Simulation summary

[TASK] tetragonal PdAsO₄(110) surface (space group I4₁md), 9.2 Å film: work function = 7.28 eV
[HSE06+D3(BJ)] trigonal ordered Hf₀.₅Zr₀.₂₅Ti₀.₂₅Se₂ (space group P3m1): calculated widest gap near the Fermi level = 0.693 eV, calculated gap between filled and empty levels = 0.693 eV
[DFT-PBEsol] rhombohedral Bi₆AuPd(112̄0) surface (space group R3̄), 10.5 Å film: surface energy = 0.63 J/m²
[hybrid DFT (HSE06)] Ni6GeTe2 (space group I4mm), (100) surface, 7.4 Å film: density of states within about 0.2 eV of the Fermi level = 0.485 states/eV per atom
[DFT-PBEsol] marcasite-type NiSe₂(100) surface (space group Pnnm), 7.3 Å film: density of states within about 0.2 eV of the Fermi level = 0.764 states/eV per atom
[DFT (r2SCAN)] monoclinic Zr₂HfCa₃N₆ (space group C2/m): lattice constant a = 14.69 Å, lattice constant b = 3.300 Å, lattice constant c = 6.767 Å
[DFT (r2SCAN)] orthorhombic Cu₂CaO₄ (space group Pmna), Hg on the Cu site, 1 in 8 (remark: doubtful: two programs disagree under PBEsol): substitution energy = 2.12 eV
[AM05] ScIn3S6 (space group P21/m), Sn substituting for Sc, 1 in 4 (remark: doubtful: it includes the strain energy of another functional's geometry): substitution energy = 4.23 eV
[WC] SnPS₃, freestanding sheet: electron affinity = 4.11 eV
[hybrid DFT (HSE06)] InAlPSb (space group Pmm2): calculated widest gap near the Fermi level = 0.850 eV, calculated gap between filled and empty levels = 0.850 eV
[rev-vdW-DF2] orthorhombic GaInO₃ (space group Cmc2₁): calculated band gap = 1.43 eV [experiment: GaInO3 (β-Ga2O3 type, C2/m): band gap 3.3 eV (approximate)]
[DFT (r2SCAN)] tetragonal Au₂Ti (space group I4/mmm), Lu on the Au site, 1 in 18: lattice constant a = 3.443 Å, lattice constant c = 8.745 Å, mean distance from the doped site to its 10 nearest neighbours = 2.906 Å, change in volume per atom = 2.417 %
[DFT-PBEsol] Nb10Sn7 (space group P-31m): density of states within about 0.4 eV of the Fermi level = 0.654 states/eV per atom
[rev-vdW-DF2] rhombohedral Ti₅Si (space group R32), neutral Si vacancy, 24-atom cell: density of states within about 0.4 eV of the Fermi level = 1.180 states/eV per atom
[DFT-PBEsol] tetragonal Nb₂HfN(100) surface (space group P4/nmm), 4.9 Å film: density of states within about 0.2 eV of the Fermi level = 0.714 states/eV per atom
[HSE12+SOC] orthorhombic ZnCd₂S₂Te(010) surface (space group Imm2), 8.4 Å film: electron affinity = 3.71 eV